Task: estimate the r2SCAN result for wurtzite GaN with Y on 41.7% of the cation sites (stress-free, one quasi-random Ga28Y20N48 cell, single domain) (remark: the same calculation in r2SCAN+rVV10 missed its lab check).
Answer: piezoelectric charge constant d33 23.2 pm/V, piezoelectric charge constant d31 -10.0 pm/V, piezoelectric charge constant d15 -5.9 pm/V and substrate-clamped piezoelectric response d33,f along c 10.78 pm/V

Task: estimate the PBEsol result for wurtzite-structure GaN containing 8.33 at.% beryllium and 8.33 at.% zirconium relative to total cations (fully relaxed, single Ga40Be4Zr4N48 SQS, single domain) (remark: the same calculation in r2SCAN+rVV10 missed its lab check).
Answer: piezoelectric charge constant d33 4.4 pm/V, piezoelectric charge constant d31 -2.0 pm/V, piezoelectric charge constant d15 -3.4 pm/V and substrate-clamped piezoelectric response d33,f along c 3.09 pm/V

Q: What does LDA give for wz-ZnO with a cation-site Be concentration of 50% (fully relaxed, single Zn24Be24O48 SQS, single domain) (remark: the same calculation in r2SCAN+rVV10 missed its lab check; functionals disagree widely)?
A: The piezoelectric charge constant d33 is 4.8 pm/V and the substrate-clamped piezoelectric response d33,f along c is 2.73 pm/V.

Task: estimate the r²SCAN+rVV10 result for wurtzite-structure AlN containing 12.5 at.% magnesium and 12.5 at.% zirconium relative to total cations (fully relaxed, single Al36Mg6Zr6N48 SQS, single domain) (remark: this method missed its lab check).
Answer: piezoelectric charge constant d33 15.1 pm/V, piezoelectric charge constant d31 -5.4 pm/V, piezoelectric charge constant d15 -2.7 pm/V and substrate-clamped piezoelectric response d33,f along c 9.83 pm/V